First-principles data

MgLa₂Pd₂ (space group P4/mbm, No. 127), neutral Mg vacancy, 30-atom supercell by r2SCAN meta-GGA => average nearest-neighbor outward relaxation at the defect site 0.184 Å, maximum change in position of a host atom 0.189 Å
Sn₂Cr₃Se₈ (space group C2/m, No. 12), neutral Sn vacancy, 26-atom supercell by r2SCAN meta-GGA => average nearest-neighbor outward relaxation at the defect site -0.060 Å, maximum change in position of a host atom 0.222 Å
PtGeTe (space group P2₁3, No. 198), neutral Te vacancy, 24-atom supercell by r2SCAN meta-GGA => average nearest-neighbor outward relaxation at the defect site 0.070 Å, maximum change in position of a host atom 0.171 Å
BaAuAgGe₂ (space group I4̄m2, No. 119), neutral Au vacancy, 25-atom supercell by r2SCAN meta-GGA => average nearest-neighbor outward relaxation at the defect site 0.107 Å, maximum change in position of a host atom 0.151 Å
Pd₇GaAs₂ (space group I4/mmm, No. 139), neutral As vacancy, 30-atom supercell by r2SCAN meta-GGA => average nearest-neighbor outward relaxation at the defect site -0.043 Å, maximum change in position of a host atom 0.120 Å
InAlN₂ (space group P3m1, No. 156), neutral Al-on-In antisite, 36-atom supercell by r2SCAN meta-GGA => average nearest-neighbor outward relaxation at the defect site -0.202 Å, maximum change in position of a host atom 0.222 Å
Mo₃VS₆Se₂ (space group Pm, No. 6), neutral Se vacancy (next to 1 Mo and 2 V), 24-atom supercell by r2SCAN+D3(BJ) => average nearest-neighbor outward relaxation at the defect site 0.093 Å, maximum change in position of a host atom 0.391 Å
Pb₃Cd₃S₄Se₂ (space group Cm, No. 8), neutral Cd vacancy (next to 4 S), 36-atom supercell by r2SCAN meta-GGA => average nearest-neighbor outward relaxation at the defect site 0.236 Å, maximum change in position of a host atom 0.717 Å
LaAuIn₅ (space group P4/mmm, No. 123), neutral La-on-In antisite (12-fold site), 28-atom supercell by r2SCAN meta-GGA => average nearest-neighbor outward relaxation at the defect site 0.023 Å, maximum change in position of a host atom 0.142 Å
GaAlBAs₃ (space group Imm2, No. 44), neutral Al-on-Ga antisite, 54-atom supercell by r2SCAN meta-GGA => average nearest-neighbor outward relaxation at the defect site 0.001 Å, maximum change in position of a host atom 0.010 Å
Ca₈Pt₅Au (space group I4̄, No. 82), neutral Pt vacancy (site 1 of 2), 28-atom supercell by r2SCAN meta-GGA => average nearest-neighbor outward relaxation at the defect site 0.085 Å, maximum change in position of a host atom 0.155 Å
In2Al4AsSb5 (space group P1), neutral Al vacancy (site 3 of 4), 24-atom cell by r2SCAN meta-GGA => average nearest-neighbor outward relaxation at the defect site -0.206 Å, maximum change in position of a host atom 0.314 Å